{"compound": "Al31 P16 Sb16 Sc1(111̄) slab", "space_group": "C2", "method": "r2SCAN meta-GGA", "E_surf [J m⁻²]": 0.79}
{"compound": "Pb1 S3", "space_group": "P2₁/m", "method": "r2SCAN+rVV10", "net magnetic moment μ [μ_B/atom]": 0.00}
{"compound": "ordered CuIn₀.₅Ga₀.₅Se₂", "space_group": "I4̄", "method": "r2SCAN meta-GGA", "calculated density [g/cm3]": 5.64, "energy above the convex hull of competing phases [meV/atom]": 4, "E_coh [eV atom⁻¹]": 3.46}
{"compound": "In1 Rh3 Se2 Sn1", "space_group": "R3̄m", "method": "r2SCAN+rVV10", "formation energy per atom [eV atom⁻¹]": -0.53}
{"compound": "As1 Ir1 Zr1", "space_group": "Pnma", "method": "r2SCAN meta-GGA", "bulk modulus B [GPa]": 207}
{"compound": "ordered Cd₀.₈Zn₀.₂S", "space_group": "R3m", "method": "r2SCAN+rVV10", "formation energy per atom [eV atom⁻¹]": -0.81}
{"compound": "Ag4 Ga3 O32 S8 Sb1", "space_group": "Cm", "system": "ISPIN = 1", "method": "r2SCANh", "theoretical band gap [eV]": 4.38}
{"compound": "Gd2 O1 Se2", "space_group": "Pnma", "method": "HSE06 hybrid DFT", "theoretical minimum vertical gap between the valence and conduction bands [eV]": 2.50}
{"compound": "B2 Ni5", "space_group": "C2/c", "system": "Pᵢ center", "method": "r2SCAN meta-GGA", "M_tot(host cell + one P atom) − M_tot(host cell) [μ_B]": 0.00}
{"compound": "Zr2AlN", "space_group": "P63/mmc", "system": "(21-30) surface", "method": "GGA-PBEsol", "E_surf [J m⁻²]": 2.00}
{"compound": "ordered Zr₀.₈₇₅Ti₀.₁₂₅O₂", "space_group": "P1", "method": "r2SCAN meta-GGA", "shear modulus [GPa]": 84, "Young's modulus [GPa]": 209}
{"compound": "B1 Rh3 Sn1(110) slab", "space_group": "P4/mbm", "method": "r2SCAN meta-GGA", "E_surf [J m⁻²]": 1.81}